Relaxed structures from a DFT study of an ordered monolayer of the sulfonic acid C12H26O3S (R-SO3H → RSO3* + H*, R = dodecyl, H* on a surface anion) on bare Cu2O(111)

They can include metastable forms, forms that only their symmetry keeps from distorting, and reference structures, such as a clean host or a free molecule. Many lattices were held, and may come from another functional. Learned potentials proposed many of the starting structures, and made any amorphous part.

A slab (36 C, 32 Cu, 78 H, 25 O and 3 S atoms), relaxed in rev-vdW-DF2 with the first 24 atoms held:
174
Lattice="0 10.3618 0 -5.9824 0 0 0 0 48" pbc="T T F"
O -2.482 1.739 1
O -5.474 6.92 1
Cu -1.04 2.603 1.627
Cu -4.031 7.784 1.627
Cu -2.604 0.077 1.687
Cu -3.858 2.662 1.716
Cu -5.595 5.258 1.687
Cu -0.867 7.843 1.716
O -5.477 3.472 2.111
O -2.486 8.653 2.111
Cu -2.011 4.684 2.224
Cu -5.002 9.865 2.224
O -0.15 0.395 3.472
O -3.141 5.576 3.472
Cu -5.933 3.676 3.914
Cu -2.941 8.857 3.914
Cu -4.649 1.229 4.211
Cu -1.657 1.218 4.158
Cu -4.649 6.399 4.158
Cu -1.658 6.41 4.211
Cu -3.211 3.872 4.253
Cu -0.219 9.053 4.253
O -3.14 2.11 4.836
O -0.149 7.291 4.836
O -3.298 9.04 5.738
O -0.239 3.838 5.764
Cu -0.265 2.136 6.524
Cu -4.749 4.709 6.515
Cu -1.696 4.722 6.522
Cu -4.73 9.842 6.645
Cu -1.876 9.857 6.641
Cu -3.258 2.107 6.68
Cu -0.231 7.297 6.692
Cu -3.238 7.403 6.654
O -3.228 5.596 7.128
O -0.315 0.377 7.151
O -3.351 2.056 8.508
O -0.288 7.392 8.509
Cu -3.35 0.097 8.804
Cu -4.536 8.277 8.817
Cu -2.014 8.305 8.772
Cu -0.08 0.474 8.966
Cu -1.829 2.975 8.953
Cu -3.241 5.754 8.957
Cu -4.832 3.013 9.077
Cu -0.349 5.625 9.071
O -0.383 3.857 9.707
O -1.716 8.717 10.715
O -5.958 0.434 10.808
H -0.665 3.801 10.771
O -3.311 5.86 10.792
O -3.5 0.307 10.944
O -4.411 8.064 10.905
H -0.924 9.29 10.888
H -2.489 9.243 11.055
O -5.722 6.047 11.362
S -4.408 6.669 11.448
S -4.711 0.883 11.601
O -4.651 2.32 11.728
O -1.524 3.741 11.839
H -5.298 9.381 12.784
H -1.77 6.691 12.903
C -5.034 0.028 13.138
C -3.914 6.691 13.147
H -2.463 8.308 13.133
S -1.594 3.34 13.279
H -3.949 5.625 13.433
H -5.942 0.538 13.507
O -1.441 1.896 13.466
C -2.536 7.259 13.458
H -2.917 0.081 13.644
H -5.276 3.722 13.634
H -4.72 7.239 13.662
H -0.289 5.198 13.799
O -2.801 3.898 13.896
C -0.207 4.139 14.089
C -3.893 10.357 14.152
H -3.925 9.358 14.62
H -3.849 2.051 14.846
C -2.314 7.169 14.97
H -0.172 7.472 15.002
H -1.115 8.968 15.124
C -3.955 1.037 15.266
H -2.266 6.106 15.265
H -3.198 7.584 15.495
C -1.077 7.914 15.461
C -0.218 3.977 15.61
H -1.873 0.79 15.72
H -4.94 0.981 15.77
H -4.077 4.315 15.839
H -0.175 2.904 15.868
H -1.172 4.361 16.016
H -5.052 5.78 15.958
C -2.834 0.766 16.268
C -5.02 4.713 16.254
H -2.948 10.099 16.666
C -0.946 7.864 16.98
H -2.644 2.769 17.055
H -4.786 8.157 17.069
H -5.727 9.65 17.202
H -0.926 6.808 17.311
C -2.752 1.738 17.439
H -1.856 8.302 17.434
C -5.701 8.591 17.521
H -0.642 1.434 17.789
C -4.982 4.629 17.78
H -2.842 4.885 17.942
H -3.7 1.715 18.013
H -4.982 3.567 18.091
H -3.753 6.392 18.051
H -5.905 5.071 18.206
C -1.587 1.405 18.37
C -3.76 5.333 18.373
H -1.694 0.362 18.724
C -5.599 8.516 19.042
H -1.351 3.375 19.226
H -3.455 8.771 19.159
H -4.371 10.276 19.31
H -5.603 7.454 19.357
H -0.527 8.962 19.49
C -1.458 2.331 19.575
C -4.366 9.211 19.612
H -5.324 2.015 19.896
C -3.679 5.267 19.898
H -1.53 5.484 20.028
H -2.412 7.008 20.147
H -2.396 2.299 20.164
H -3.697 4.209 20.22
H -4.584 5.733 20.336
C -0.282 1.975 20.482
C -2.434 5.949 20.468
H -0.388 0.926 20.819
C -4.275 9.111 21.133
H -2.13 9.357 21.255
H -3.04 0.499 21.435
H -0.052 3.935 21.359
H -4.286 8.045 21.431
H -5.184 9.556 21.583
C -0.154 2.888 21.699
C -3.039 9.791 21.718
H -4.017 2.613 22.043
C -2.342 5.875 21.992
H -0.191 6.061 22.11
H -1.049 7.596 22.236
H -1.096 2.847 22.281
H -2.371 4.815 22.309
H -3.238 6.349 22.438
C -4.965 2.536 22.614
C -1.085 6.538 22.557
H -5.049 1.479 22.927
C -2.938 9.667 23.238
H -0.774 9.897 23.362
H -4.815 4.483 23.524
H -2.954 8.598 23.515
H -1.677 1.05 23.585
H -3.838 10.111 23.701
C -1.685 10.332 23.806
C -4.881 3.43 23.85
C -0.98 6.46 24.081
H -4.807 6.6 24.141
H -2.743 3.221 24.228
H -5.632 8.145 24.342
H -5.825 3.342 24.421
H -1.04 5.401 24.396
H -1.854 6.961 24.542
C -5.676 7.079 24.629
C -3.701 3.106 24.764
H -1.615 10.212 24.899
H -3.753 2.068 25.132
H -3.672 3.774 25.64
C -5.543 6.944 26.144
H -5.539 5.884 26.448
H -4.61 7.402 26.512
H -0.402 7.434 26.662
